hybrid DFT (HSE06) run on Ga2Zn2AuMg11 in P1, far pair finished: density of states within about 0.4 eV of the Fermi level = 0.323 states/eV per atom
DFT (r2SCAN) run on NiTi2ZrSi4 in Pm, point defect V(Ni) (q = 0), 32-atom cell finished: density of states within about 0.4 eV of the Fermi level = 0.511 states/eV per atom
HSE12s run on CoHf3 in Cmcm finished: density of states within about 0.4 eV of the Fermi level = 0.823 states/eV per atom
r2SCAN+rVV10 run on Zr2Ni12Si7 in P-3, Cu substituting for Si (6-fold site), 1 in 14 (remark: doubtful: the average over energy may be far from the value at the Fermi level itself, and can even change the other way) finished: density of states within about 0.4 eV of the Fermi level = 0.521 states/eV per atom
DFT (PBEsol) run on AlIrFeMn in R3m, point defect Cu(Ir), 1 in 8 (remark: doubtful) finished: density of states within about 0.4 eV of the Fermi level = 0.694 states/eV per atom, spin polarisation near the Fermi level = 1.92 %, net spin moment of the cell = 1.432 μB, largest spin moment on one atom = 2.818 μB
DFT (PBEsol) run on Zn3AuRh2Y3 in P31m, point defect V(Zn) (q = 0), 27-atom cell finished: density of states within about 0.4 eV of the Fermi level = 0.578 states/eV per atom
OFR2 run on Mn2CoNi3Au2N in Fmm2 finished: density of states within about 0.4 eV of the Fermi level = 0.667 states/eV per atom, spin polarisation near the Fermi level = -18.84 %, largest spin moment on one atom = 3.398 μB
HSE12s run on Hf10Ge7 in P-31m, point defect V(Hf) (q = 0) (site 3 of 3), 34-atom cell finished: density of states within about 0.4 eV of the Fermi level = 0.458 states/eV per atom
DFT (r2SCAN) run on FeLi6Cl8 Suzuki phase (remark: doubtful: the average over energy may be far from the value at the Fermi level itself, and can even change the other way) finished: density of states within about 0.4 eV of the Fermi level = 0.280 states/eV per atom
HISS run on Sn5AgSr2 in I4mm, point defect V(Sn) (q = 0) (8-fold site), 32-atom cell finished: density of states within about 0.4 eV of the Fermi level = 0.334 states/eV per atom
DFT (PBEsol) run on Mo3RuCN in C2 finished: density of states within about 0.4 eV of the Fermi level = 0.643 states/eV per atom
SCAN+rVV10 run on Al2Fe in Fd-3m, point defect Al(Fe) (q = 0), 24-atom cell finished: density of states within about 0.4 eV of the Fermi level = 0.592 states/eV per atom
LAK run on Ag3Pt5 in Cmmm finished: density of states within about 0.4 eV of the Fermi level = 0.732 states/eV per atom
AM05 run on CuBa2O3 in Immm, point defect As(Cu), 1 in 5 finished: density of states within about 0.4 eV of the Fermi level = 0.112 states/eV per atom
DFT (PBEsol) run on Sn3RhLa in I4mm, point defect B(i) (q = 0), 25-atom cell finished: density of states within about 0.4 eV of the Fermi level = 0.423 states/eV per atom
HISS run on Pt14RhW in P4/mmm, point defect V(Pt) (q = 0) (site 1 of 5), 32-atom cell finished: density of states within about 0.4 eV of the Fermi level = 0.819 states/eV per atom
DFT-LDA run on TiZr2HfSe8 in C2/m finished: density of states within about 0.4 eV of the Fermi level = 0.187 states/eV per atom
mBEEF run on Ti2CrIr in P4/mmm, Mn substituting for Cr, 12.5% Mn finished: density of states within about 0.4 eV of the Fermi level = 0.578 states/eV per atom, spin polarisation near the Fermi level = -64.83 %, largest spin moment on one atom = 1.640 μB
AM05 run on L12 SnNi3 finished: density of states within about 0.4 eV of the Fermi level = 0.880 states/eV per atom
DFT-LDA run on SnGe3 in R-3m, point defect Al(Ge) (site 3 of 3), 16.7% Al finished: density of states within about 0.4 eV of the Fermi level = 0.216 states/eV per atom
DFT-LDA run on C11b AlCr2 finished: density of states within about 0.4 eV of the Fermi level = 0.753 states/eV per atom
hybrid DFT (HSE06) run on antiperovskite SnYb3O, point defect Sb(Sn), 1 in 8 (remark: doubtful) finished: density of states within about 0.4 eV of the Fermi level = 0.069 states/eV per atom
HSE12s run on Ga3In3N4As2 in Cm, point defect V(In) (q = 0) (next to 1 As and 3 N), 36-atom cell finished: density of states within about 0.4 eV of the Fermi level = 0.061 states/eV per atom
HISS run on Y8Si3Te3Se in R-3m, point defect Se(i) (q = 0), 30-atom cell finished: density of states within about 0.4 eV of the Fermi level = 0.263 states/eV per atom
DFT (r2SCAN) run on Sc4Sb3Se in Cmmm, point defect Sn(Sb) (site 1 of 2), 1 in 12 finished: density of states within about 0.4 eV of the Fermi level = 0.292 states/eV per atom
DFT (PBEsol) run on Ta2Hf3C5 in C2/m, point defect V(C) (q = 0) (site 2 of 3), 30-atom cell finished: density of states within about 0.4 eV of the Fermi level = 0.243 states/eV per atom
MGGAC run on Zn4ZrY in F-43m, point defect V(Zn) (q = 0), 24-atom cell finished: density of states within about 0.4 eV of the Fermi level = 0.882 states/eV per atom
r2SCAN+rVV10 run on IrCoNiAl3 in Amm2, neutral Al vacancy (next to 6 Al, 2 Co, 2 Ir and 4 Ni), 24-atom cell finished: density of states within about 0.4 eV of the Fermi level = 0.318 states/eV per atom, spin polarisation near the Fermi level = 23.14 %, net spin moment of the cell = 3.159 μB, largest spin moment on one atom = 0.995 μB
hybrid DFT (HSE06) run on hexagonal Ni3N, point defect V(N) (q = 0), 24-atom cell finished: density of states within about 0.4 eV of the Fermi level = 0.435 states/eV per atom
DFT (PBEsol) run on Al2Co2RhIrMn2 in P-4m2, point defect Ru(Ir), 1 in 4 finished: density of states within about 0.4 eV of the Fermi level = 0.650 states/eV per atom, spin polarisation near the Fermi level = 75.78 %, net spin moment of the cell = 31.2 μB, largest spin moment on one atom = 2.917 μB
DFT (PBEsol) run on IrRuLa2P2O2 in P-4m2, point defect Ru(Ir) (q = 0), 32-atom cell finished: density of states within about 0.4 eV of the Fermi level = 0.155 states/eV per atom
DFT (PBEsol) run on Sr4RuMnO8 in Cmmm, N substituting for O (next to 1 Mn), 1 in 16 (remark: not the ground state) finished: density of states within about 0.4 eV of the Fermi level = 0.353 states/eV per atom, net spin moment of the cell = 10.89 μB, largest spin moment on one atom = 2.451 μB